formula	symmetry	case	functional	near-Fermi-level density of states (DOS, window half-width ≈ 0.2 eV) [states/eV per atom]	⟨v_F⟩ [10⁵ m/s]
MoPbO2	P3m1	-	r2SCAN+rVV10	0.445	5.201
SeTe	C2/m	+2% biaxial strain in the (001) plane	MN12-SX	0.243	8.601